DFT results

crystal; space group; case; theory; remark; electron work function [eV]; experiment
YSc₂N₃; P4/nmm, #129; (0 0 1) facet, 13.8-Å-thick slab; DFT-LDA; -; 2.7; -
Mg₃In₂Ga; Cmmm, #65; (0 1 0) facet, 20.4-Å-thick slab; r2SCAN+SOC; -; 3.9; -
Ag2GaAl6; C2/m; (100) surface, 4.2 Å film; r2SCAN meta-GGA; -; 4.4; -
NbRhNi₂; Pmmn, #59; (0 0 1) facet, 4.6-Å-thick slab; DFT (PBEsol); -; 4.5; -
NbMo₄SSe₉; Cm, #8; two-dimensional crystal, 1 ML; r2SCAN+D3(BJ); doubtful; 5.6; -
BaPdAgZn; R3m, #160; (112̄0) facet, 6.7-Å-thick slab; DFT (PBEsol); -; 3.2; -
indium(II) selenide; -; (001) thin film, thickness ≈ 9 Å, Ga substituted for the outermost In; r2SCAN meta-GGA; -; 4.4; -
Ir₂Ni₅Ga; Fmmm, #69; (1 1 0) facet, 4.2-Å-thick slab; HSE06 hybrid DFT; doubtful; 4.6; -
Ti2RhC; R-3m; (11-20) surface, 4.4 Å film; HSE06 hybrid DFT; -; 3.6; -
MoIr₂; I4₁/amd, #141; (0 0 1) facet, 17.3-Å-thick slab; r2SCAN+SOC; -; 5.0; -
CoNi3; P4/mmm; (110) surface, 5.2 Å film; DFT (PBEsol); -; 5.0; -
Ru4Ni; Immm; (001) surface, 19.6 Å film; v2-sregTM; -; 4.5; -
La4N2O; R-3m; (11-20) surface, 5.4 Å film; DFT (PBEsol); -; 2.5; -
TaRu₂Fe; Fm3̄m, #225; (1 1 0) facet, 6.5-Å-thick slab; DFT-LDA; -; 4.8; -
C54 titanium disilicide; Fddd, #70; (1 1 0) facet, 6.2-Å-thick slab; optB88-vdW; -; 5.1; TiSi2 (Fddd): work function = 3.95 eV
Ir₂ZnAl; -; (110) thin film, thickness ≈ 13 Å, Co substituted for the outermost Ir; DFT (PBEsol); -; 4.8; -
Mg₂PdAl; P6₃/mmc, #194; (0001) facet, 4.3-Å-thick slab; DFT (PBEsol); doubtful; 2.7; -
Ti₂Co; -; (001) thin film, ~10 Å thick ({100} of the parent cubic lattice), outermost Ti replaced by V; WC; doubtful; 4.3; -
fluorite-type AuIn₂; -; (3 1 1) facet, 11.8-Å-thick slab; r2SCAN+SOC; -; 4.4; -
Fe₂Pd₆Cu; Fmmm, #69; (0 1 0) facet, 10.9-Å-thick slab; DFT (PBEsol); -; 5.0; -
Mg₂Au₂Ag; P4/mbm, #127; (1 0 0) facet, 11.2-Å-thick slab; r2SCAN meta-GGA; -; 3.9; -
Mo4Cr; I4/m; (110) surface, 14.6 Å film; r2SCAN+rVV10; -; 4.1; -
Nb₂WMo₆; C2/m, #12; (1 0 0) facet, 12.1-Å-thick slab; WC; -; 3.6; -
FeTaTe₃; P2₁/m, #11; two-dimensional crystal, 1 ML; rev-vdW-DF2; -; 4.9; -